Simulation summary

crystal; symmetry; system; method; result
beta-vanadium pentoxide; P2_1/m; cobalt substituting for vanadium; the study of a defect (r2SCAN+rVV10, against HSE06's band edges); defect formation energy E_f (EF at midgap, most favorable chemical potentials) 2.83 eV
RuSeS; P213; Rh on Ru's site; the study of a defect (r2SCAN, against HSE06's band edges); defect formation energy E_f (EF at midgap, most favorable chemical potentials) -0.70 eV
In4GeS4; Pa-3; As on Ge's site; the study of a defect (r2SCAN, against HSE06's band edges); defect formation energy E_f (EF at midgap, most favorable chemical potentials) -0.33 eV
CaY2O4; Fd-3m; holmium interstitial; the study of a defect (r2SCAN, against HSE06's band edges); "defect formation energy E_f (EF at midgap, most favorable chemical potentials) -2.28 eV; interstitial E_f at EF = Eg/2 (elemental chemical potential) -2.49 eV"
Mg4Se3S; R3m; phosphorus interstitial; the study of a defect (r2SCAN+rVV10, against HSE06's band edges); "defect formation energy E_f (EF at midgap, most favorable chemical potentials) 2.79 eV; interstitial E_f at EF = Eg/2 (elemental chemical potential) 2.79 eV"
MgHgZn2S4; I-42m; interstitial Na; the study of a defect (r2SCAN, against HSE06's band edges, with one trapped carrier's self-interaction removed); "defect formation energy E_f (EF at midgap, most favorable chemical potentials) 1.32 eV; interstitial E_f at EF = Eg/2 (elemental chemical potential) -0.52 eV"
Sr12Al14O33; I-4; Fe on Al's site; the study of a defect (r2SCAN, against HSE06's band edges); defect formation energy E_f (EF at midgap, most favorable chemical potentials) 0.16 eV
Ca2Bi10O17; P1; interstitial Na; the study of a defect (r2SCAN+rVV10, against HSE06's band edges); "defect formation energy E_f (EF at midgap, most favorable chemical potentials) 0.42 eV; interstitial E_f at EF = Eg/2 (elemental chemical potential) -1.19 eV"
Ag2HgGeSe2S2; C2; sodium substituting for mercury; the study of a defect (r2SCAN+rVV10, against HSE06's band edges); defect formation energy E_f (EF at midgap, most favorable chemical potentials) 0.58 eV
Ag2HgGeTeSe3; Cm; zinc interstitial; the study of a defect (r2SCAN+rVV10, against HSE06's band edges); "defect formation energy E_f (EF at midgap, most favorable chemical potentials) 1.04 eV; interstitial E_f at EF = Eg/2 (elemental chemical potential) -0.20 eV"
Bi2ZrO5; Pnma; sulfur interstitial; the study of a defect (r2SCAN, against HSE06's band edges); "defect formation energy E_f (EF at midgap, most favorable chemical potentials) 4.04 eV; interstitial E_f at EF = Eg/2 (elemental chemical potential) 3.10 eV"
Mg9Si5; P6_3/m; carbon interstitial; the study of a defect (r2SCAN, against HSE06's band edges); "defect formation energy E_f (EF at midgap, most favorable chemical potentials) 2.17 eV; interstitial E_f at EF = Eg/2 (elemental chemical potential) 1.57 eV"
bixbyite indium oxide; Ia-3; vanadium substituting for indium; the study of a defect (r2SCAN, against HSE06's band edges, with one trapped carrier's self-interaction removed); defect formation energy E_f (EF at midgap, most favorable chemical potentials) -1.56 eV
Ag2HgSiSe4; I-42m; nickel interstitial; the study of a defect (r2SCAN+rVV10, against HSE06's band edges); "defect formation energy E_f (EF at midgap, most favorable chemical potentials) 1.31 eV; interstitial E_f at EF = Eg/2 (elemental chemical potential) 0.88 eV"
ScSeI; Pmmn; interstitial H; the study of a defect (r2SCAN+rVV10, against HSE06's band edges); defect formation energy E_f (EF at midgap, most favorable chemical potentials) 1.84 eV
InS; Pnnm; Ni on In's site; the study of a defect (r2SCAN, against HSE06's band edges); defect formation energy E_f (EF at midgap, most favorable chemical potentials) 1.73 eV
Ti3SnO8; Immm; vanadium substituting for titanium; the study of a defect (r2SCAN, against HSE06's band edges); "defect formation energy E_f (EF at midgap, most favorable chemical potentials) -0.11 eV; ΔHf of the defect at EF = E_VBM + Eg/2 on its energetically preferred site, in its most favorable growth limit -0.14 eV"
Bi12SnO20; I23; In on Sn's site; the study of a defect (r2SCAN, against HSE06's band edges, with one trapped carrier's self-interaction removed); "defect formation energy E_f (EF at midgap, most favorable chemical potentials) -0.08 eV; ΔHf of the defect at EF = E_VBM + Eg/2 on its energetically preferred site, in its most favorable growth limit -0.08 eV"
chalcopyrite copper indium telluride; -; tin substituting for copper; the study of a defect (r2SCAN, against HSE06's band edges); defect formation energy E_f (EF at midgap, most favorable chemical potentials) 1.39 eV
Sc2Ti2O7; C2/m; calcium substituting for scandium; the study of a defect (r2SCAN, against HSE06's band edges, with one trapped carrier's self-interaction removed); "defect formation energy E_f (EF at midgap, most favorable chemical potentials) 0.71 eV; ΔHf of the defect at EF = E_VBM + Eg/2 on its energetically preferred site, in its most favorable growth limit 0.71 eV"
Sr2AuP; P2_1/m; molybdenum substituting for phosphorus; the study of a defect (r2SCAN+rVV10, against HSE06's band edges); defect formation energy E_f (EF at midgap, most favorable chemical potentials) 4.03 eV
Sr3Ga2O6; I4/mmm; magnesium substituting for gallium; the study of a defect (r2SCAN, against HSE06's band edges, with one trapped carrier's self-interaction removed); defect formation energy E_f (EF at midgap, most favorable chemical potentials) 0.04 eV
W(N3)6 (tungsten hexaazide); P-3; ruthenium interstitial; the study of a defect (r2SCAN+rVV10, against HSE06's band edges); "defect formation energy E_f (EF at midgap, most favorable chemical potentials) 0.57 eV; interstitial E_f at EF = Eg/2 (elemental chemical potential) 0.57 eV"
monoclinic zirconia; -; tantalum substituting for zirconium; the study of a defect (r2SCAN, against HSE06's band edges, with one trapped carrier's self-interaction removed); defect formation energy E_f (EF at midgap, most favorable chemical potentials) -1.17 eV